First-principles data

Compound & Method & Remark & Result \\
\hline
amorphous Ge0.47Se0.34In0.19 & r2SCAN+rVV10 & a learned potential made the glass & harmonic phonon specific heat at 500 K 0.296 J g⁻¹ K⁻¹; harmonic phonon specific heat at 600 K 0.298 J g⁻¹ K⁻¹ \\
amorphous La0.5Hf0.2Y0.16Ta0.14Ox & r2SCAN+rVV10 & a learned potential made the glass & harmonic phonon specific heat at 500 K 0.364 J g⁻¹ K⁻¹; harmonic phonon specific heat at 600 K 0.373 J g⁻¹ K⁻¹ \\
amorphous Co59B26Fe15 & r2SCAN & a learned potential made the glass & harmonic phonon specific heat at 100 K 0.222 J g⁻¹ K⁻¹; harmonic phonon specific heat at 150 K 0.323 J g⁻¹ K⁻¹; harmonic phonon specific heat at 200 K 0.386 J g⁻¹ K⁻¹; harmonic phonon specific heat at 250 K 0.428 J g⁻¹ K⁻¹; harmonic phonon specific heat at 300 K 0.456 J g⁻¹ K⁻¹; harmonic phonon specific heat at 400 K 0.489 J g⁻¹ K⁻¹ \\
amorphous C56Si44 at 2.352 g/cm³ & r2SCAN+rVV10 & a learned potential made the glass & harmonic phonon specific heat at 100 K 0.178 J g⁻¹ K⁻¹; harmonic phonon specific heat at 150 K 0.355 J g⁻¹ K⁻¹; harmonic phonon specific heat at 200 K 0.521 J g⁻¹ K⁻¹; harmonic phonon specific heat at 250 K 0.662 J g⁻¹ K⁻¹; harmonic phonon specific heat at 300 K 0.777 J g⁻¹ K⁻¹; harmonic phonon specific heat at 400 K 0.941 J g⁻¹ K⁻¹ \\
amorphous Si0.5La0.21B0.19P0.1Ox & r2SCAN+rVV10 & a learned potential made the glass & harmonic phonon specific heat at 100 K 0.234 J g⁻¹ K⁻¹; harmonic phonon specific heat at 150 K 0.342 J g⁻¹ K⁻¹; harmonic phonon specific heat at 200 K 0.431 J g⁻¹ K⁻¹; harmonic phonon specific heat at 250 K 0.504 J g⁻¹ K⁻¹; harmonic phonon specific heat at 300 K 0.566 J g⁻¹ K⁻¹; harmonic phonon specific heat at 400 K 0.660 J g⁻¹ K⁻¹ \\
amorphous Se0.51Ge0.49 & r2SCAN+rVV10 & a learned potential made the glass & harmonic phonon specific heat at 500 K 0.323 J g⁻¹ K⁻¹; harmonic phonon specific heat at 600 K 0.325 J g⁻¹ K⁻¹ \\
Fe0.73P0.19B0.08 glass & r2SCAN & a learned potential made the glass & harmonic phonon specific heat at 500 K 0.500 J g⁻¹ K⁻¹; harmonic phonon specific heat at 600 K 0.507 J g⁻¹ K⁻¹ \\
Zr0.51P0.2Ta0.19Cu0.1 glass & r2SCAN & a learned potential made the glass & harmonic phonon specific heat at 100 K 0.168 J g⁻¹ K⁻¹; harmonic phonon specific heat at 150 K 0.210 J g⁻¹ K⁻¹; harmonic phonon specific heat at 200 K 0.231 J g⁻¹ K⁻¹; harmonic phonon specific heat at 250 K 0.243 J g⁻¹ K⁻¹; harmonic phonon specific heat at 300 K 0.250 J g⁻¹ K⁻¹; harmonic phonon specific heat at 400 K 0.257 J g⁻¹ K⁻¹ \\
amorphous Hf0.59Ge0.22Ta0.19Ox & r2SCAN+rVV10 & a learned potential made the glass & harmonic phonon specific heat at 500 K 0.359 J g⁻¹ K⁻¹; harmonic phonon specific heat at 600 K 0.372 J g⁻¹ K⁻¹ \\
amorphous Te0.62Sb0.29Ge0.09 & r2SCAN+rVV10 & a learned potential made the glass & harmonic phonon specific heat at 100 K 0.172 J g⁻¹ K⁻¹; harmonic phonon specific heat at 150 K 0.189 J g⁻¹ K⁻¹; harmonic phonon specific heat at 200 K 0.196 J g⁻¹ K⁻¹; harmonic phonon specific heat at 250 K 0.200 J g⁻¹ K⁻¹; harmonic phonon specific heat at 300 K 0.202 J g⁻¹ K⁻¹; harmonic phonon specific heat at 400 K 0.204 J g⁻¹ K⁻¹ \\
amorphous Si0.37Sr0.37Al0.26Ox & r2SCAN+rVV10 & a learned potential made the glass & harmonic phonon specific heat at 100 K 0.247 J g⁻¹ K⁻¹; harmonic phonon specific heat at 150 K 0.359 J g⁻¹ K⁻¹; harmonic phonon specific heat at 200 K 0.447 J g⁻¹ K⁻¹; harmonic phonon specific heat at 250 K 0.518 J g⁻¹ K⁻¹; harmonic phonon specific heat at 300 K 0.575 J g⁻¹ K⁻¹; harmonic phonon specific heat at 400 K 0.657 J g⁻¹ K⁻¹ \\
amorphous Si34Ge8Se58 & r2SCAN+rVV10 & a learned potential made the glass & harmonic phonon specific heat at 500 K 0.390 J g⁻¹ K⁻¹; harmonic phonon specific heat at 600 K 0.395 J g⁻¹ K⁻¹ \\